{"formula": "Rb4Au5", "sg": "No. 12", "xc": "DFT-r2SCAN", "ΔEf [eV/atom]": -0.30}
{"formula": "EuBeSi", "sg": "I41md", "xc": "DFT-r2SCAN", "ΔEf [eV/atom]": -0.40}
{"formula": "Mg(BrO3)2", "sg": "No. 43", "xc": "DFT-r2SCAN", "ΔEf [eV/atom]": -0.45}
{"formula": "Rb3Ni2F8", "sg": "No. 51", "xc": "r2SCAN+U", "ΔEf [eV/atom]": -2.58}
{"formula": "Pb2ScNbO6", "sg": "R3", "xc": "r2SCAN+rVV10", "ΔEf [eV/atom]": -2.58}
{"formula": "YbAuSb", "sg": "No. 216", "xc": "DFT-r2SCAN", "ΔEf [eV/atom]": -0.93}
{"formula": "Na5InS4", "sg": "No. 4", "xc": "DFT-r2SCAN", "ΔEf [eV/atom]": -1.20}
{"formula": "Co3Ni2Pt", "sg": "P-62m", "xc": "DFT-r2SCAN", "ΔEf [eV/atom]": -0.04}
{"formula": "Ni2SBr2", "sg": "P-3m1", "xc": "r2SCAN+rVV10", "ΔEf [eV/atom]": -0.59}
{"formula": "LiCuSe", "sg": "No. 62", "xc": "DFT-r2SCAN", "ΔEf [eV/atom]": -0.73}
{"formula": "La3Ir5Si", "sg": "No. 12", "xc": "DFT-PBE", "ΔEf [eV/atom]": -0.77}
{"formula": "KNiBr3", "sg": "No. 62", "xc": "r2SCAN+U+rVV10", "ΔEf [eV/atom]": -1.19}